Computed values

Within PBEsol, epsilon-Co3N is found to have a density of states within about 0.2 eV of the Fermi energy of 1.204 states/eV per atom, a degree of spin polarisation around E_F of -42.99 % and a highest spin magnetic moment among all atomic sites of 0.841 μB.